Calculated properties

r2SCAN+rVV10 predicts that NaGe2Si4 in Cmcm, No. 63 has a formation energy of 0.04 eV/atom.
HSE06 gives Cs4Au2BiP in Amm2 a calculated E_gap of 1.52 eV.
r2SCAN+rVV10 predicts that Ca2InS2I3 in C2/m, No. 12 has a formation energy of -1.56 eV/atom.
PBEsol predicts that NaCl-type CdTe has a superconducting coherence length in the clean limit of 58 nm, a λ × mean-squared phonon energy of 53 meV², a superconducting gap variation over the Fermi surface of 78 %, a clean-limit London penetration depth of 71 nm, an ω_log of 5.0 meV and a pair-breaking current density in the absence of defects of 35 MA/cm².
r2SCAN+rVV10 predicts that LuIr in Cmcm, No. 63 (spin-restricted) has a formation energy of -0.82 eV/atom. Experiment gives LuIr (Pm-3m) a formation enthalpy of -171 kJ/mol (298 K, high temperature calorimetry).
r2SCAN+rVV10 predicts that half-Heusler LiMgBi has a calculated E_gap of 1.10 eV. Experiment gives LiMgBi (F-43m) a band gap of 0.4 eV (antifluorite type).
r²SCAN gives alpha-ZrNI in Pmmn a separation ΔE between the top valence band and the next lower band at the hole band edge of 0.24 eV, a minimum energy separation to the next conduction band for states near the CBM of 1.68 eV, a minimum splitting between the top two valence bands near the VBM of 0.16 eV and a r2SCAN hole effective mass averaged in the layer plane of 0.34 m0.
PBEsol gives SrNiCuSi in R3m, No. 160 a calculated E_gap of 0.00 eV.
r2SCAN+rVV10 gives K2PdH8F12 in P-1, No. 2 a formation energy of -1.90 eV/atom.
r2SCAN+rVV10 predicts that PdGa2Cl6 in Fm-3m, No. 225 has an electron DOS mass of 1.12 m0, a lightest principal electron mass of 0.57 m0, a maximum directional electron effective mass of 0.57 m0, a vertical energy gap from the conduction band edge to the next band up of 1.19 eV, a m*_DOS,h of 10.69 m0 and a hole effective mass in the lightest direction of 2.11 m0.
r²SCAN gives Rb2CdF4 in I4/mmm (remark: without LO-TO splitting) a top zone-centre optical mode of 430 cm^-1.
r²SCAN predicts that AgBiS2 in R-3m has a crystallographic density D_x of 7.10 g/cm³ and a ΔE vs. competing phases of 10 meV per atom. Experiment gives AgBiS2 (matildite, P-3m1) a density of 6.9 g/cm³ (specific gravity of mineral).